First-principles data

Measurements on unstrained GaP0.5As0.5 (alloy, F-43m) find a band gap of 2.05 eV. With GGA-PBE, we obtain for Ga2PAs (space group Cm) (+4.5% biaxial strain in the (001) plane, other dimensions held) (remark: doubtful: the gap is so narrow that the bands may be crossed or inverted) a calculated band gap of 0.09 eV.
Experiment gives LiF (cubic, Fm-3m) at ambient pressure a melting point of 845 °C. Calculations on LiF (at 7.5 GPa) with r²SCAN yield a melting point of 1772 K.